Computed values

Q: What does PBEsol on HSE06 geometries give for a complex of a H interstitial and B-site Mg (Hᵢ–Mg_B) in hexagonal boron nitride (expt. lattice, Q = -1, spin state S = 1/2, point symmetry ≈ Cs) (remark: this charge is never the stable one)?
A: The net spin on all the B atoms is 0.62 electrons, the net spin on all the H atoms is 0.00 electrons, the net spin on all the Mg atoms is 0.17 electrons and the net spin on all the N atoms is 0.21 electrons.

Task: estimate the PBEsol on r2SCAN geometries result for Sb diffusion via vacancies in RuTi in Pm3̄m, #221 (Ti-site substitutional–vacancy pair, vacancy also on the Ti site) (remark: not checked against measurements).
Answer: solute-vacancy binding energy (positive if they attract) 0.26 eV

Q: What does r2SCAN+rVV10 give for Cs/GaSe monolayer with one upper-face Se monovacancy (one Cs atom, no substrate) (remark: this method missed its lab check)?
A: The binding energy (at its deepest site, against the free atom, positive if bound) is 2.62 eV, the energy relative to bulk Cs (at its deepest site) is -1.84 eV and the energy relative to an adatom on the pristine sheet (at its deepest site) is -1.29 eV.

Q: What does PBEsol on HSE06 geometries give for a complex of O-site F and O-site C (F_O–C_O) in monoclinic zirconium(IV) oxide (0 charge state, spin-1/2, at O sites with 4 and 3 Zr neighbors at average distances of 2.21 and 2.09 Å respectively, near-C1 symmetry) (remark: this charge is never the stable one)?
A: The net spin on all the C atoms is 0.62 electrons, the net spin on all the F atoms is 0.00 electrons, the net spin on all the O atoms is 0.23 electrons and the net spin on all the Zr atoms is 0.14 electrons.

Task: estimate the r2SCAN+rVV10 on rescaled r2SCAN geometries result for H trapped at a vacancy of Ti in Ti3SiC2 in P63/mmc (the lowest of the inequivalent Ti sites, H next to 3 Ti, one Si atom moved from its own site to a site of Ti) (remark: not checked against measurements; the lone vacancy reconstructs, with one Si atom moved from its own site to a site of Ti).
Answer: binding energy of interstitial H to the vacancy (positive if they attract, without zero-point energy) 1.35 eV and binding energy of interstitial H to the vacancy (positive if they attract, with zero-point energy from r2SCAN) 1.28 eV

Q: What does PBEsol ΔSCF on r2SCAN+rVV10 geometries give for an N atom (in NH2; bonded to 2 H, and to 2 Ni of the surface) of the adsorbed product of the step NH3 → NH2* + H* (NH3 dissociates at a bond to H) on bare Ni(111) (coverage 1.20 per nm²) (remark: not checked against measurements; the product may have lower forms)?
A: The core-level N 1s binding-energy shift (relative to N bonded to 3 H in gaseous NH3, after adding the adsorbate-free surface's work function) is -2.33 eV.

Task: estimate the r2SCAN+rVV10 result for a short-circuited VN(111)/Al₀.₈₆Sc₀.₁₄N(0001)/VN(111) capacitor with a wurtzite film and N-terminated electrodes (8-cation-layer film, minority cations ordered in zigzag chains, NaCl-type VN electrodes strained to the film's lattice, monodomain, sharp interfaces) (remark: this method missed its lab check; an electrode reconstructed; includes any change in the interface's bonding).
Answer: change in the electron barrier on polarization switching (pointing away from the electrode minus toward it) -0.18 eV and effective screening length -0.006 Å

Q: What does r2SCAN ΔSCF on HSE06 geometries give for a C atom (bonded to 1 H at 1.09 Å, 1 C at 1.68 Å and 2 Si at 1.86 Å; 0.5 Å from the defect's centre; 0.1 Å into the amorphous SiO2 from the interface at the Si face (0001) of 4H-SiC) at a C dangling bond (backed by three Si, a C adatom over a second-layer C) with added H (charge +2; 0.5 Å into the amorphous SiO2 from the interface at the Si face (0001) of 4H-SiC) in a stack of model 2 of a 4H-SiC slab with SiO₂-covered polar surfaces (remark: atoms' shifts narrowly missed their lab check; one small model of the interface; the defect has rebonded away from its first site; includes this model's interface dipole)?
A: The core-level C 1s binding-energy shift (relative to the mean line inside the 4H-SiC without the defect) is 2.75 eV.